According to DFT-r2SCAN, the (20-1) surface of Zr2TaTe6 [C2/m] has a WF of 4.8 eV.
At the DFT-r2SCAN level, the (110) face of Sc-Co-Ga compound Sc2Co3Ga5 [Ibam] shows a WF of 4.1 eV.
According to DFT-r2SCAN, the (102) face of niobium cobalt boride NbCoB2 [Pnma] has a WF of 3.7 eV.
At the DFT-r2SCAN level, the (110) surface of Cs4Rb2O [P21/m] shows a WF of 1.8 eV.
At the DFT-r2SCAN level, the (201) surface of Mn2Pd5Zn [Pbam] shows a WF of 4.6 eV.
According to r²SCAN+rVV10, the (101) face of zirconium cobalt phosphide ZrCoP [Pnma] (non-spin-polarized) has a WF of 3.4 eV.
At the r²SCAN+rVV10 level, the (100) face of palladium germanide Pd3Ge2 [Cmcm] shows a WF of 4.8 eV.
According to DFT-r2SCAN, the (21-30) face of Ba-Pd-Au compound BaPd3Au2 [P6/mmm] has a WF of 3.6 eV.
At the DFT-r2SCAN level, the (210) surface of YRhGa [Pnma] shows a WF of 3.6 eV.
According to DFT-r2SCAN, the (20-1) face of scandium rhodium germanide Sc2Rh3Ge5 [C2/c] has a WF of 4.4 eV.
According to DFT-PBEsol, the (001) surface of SrRh2P2 [I4/mmm] has a WF of 1.6 eV.
According to DFT-r2SCAN, the (112) surface of WRh6Sn [P4/mmm] has a WF of 4.8 eV.
According to r²SCAN+rVV10, the (103) face of silver tin selenide AgSn2Se3 [Immm] has a WF of 4.7 eV.
At the DFT-r2SCAN level, the (130) face of thorium gold aluminum silicide Th2Au3Al4Si2 [Cmmm] shows a WF of 3.4 eV.
According to DFT-r2SCAN, the (110) face of scandium platinum silicide ScPt2Si [Cmcm] has a WF of 3.1 eV.
According to DFT-r2SCAN, the (310) face of hafnium zirconium nitride Hf6Zr3N [Cmc2_1] has a WF of 3.3 eV.
At the r²SCAN+rVV10 level, the (010) surface of RhZn6 [Cmmm] shows a WF of 3.9 eV.
At the r²SCAN+rVV10 level, the (1-11) face of Hg-Bi compound Hg8Bi [P-1] shows a WF of 4.3 eV.
According to DFT-r2SCAN, the (010) surface of Nd3Pd6Sb5 [Pmmn] has a WF of 4.1 eV.
At the DFT-r2SCAN level, the (210) face of CsCl-type BeCo shows a WF of 4.5 eV.
At the r²SCAN+rVV10 level, the (041) face of Lu-Pd-Ga compound LuPdGa2 [Cmcm] shows a WF of 4.1 eV.
At the DFT-r2SCAN level, the (112) face of thorium nickel carbide Th4Ni2C5 [Pmmm] (non-spin-polarized) shows a WF of 2.7 eV.
According to DFT-r2SCAN, the (0001) face of indium carbide In4C3 [R-3m] has a WF of 3.1 eV.
At the DFT-r2SCAN level, the (001) face of nickel platinum silicide Ni7PtSi8 [P-1] (non-spin-polarized) shows a WF of 4.9 eV.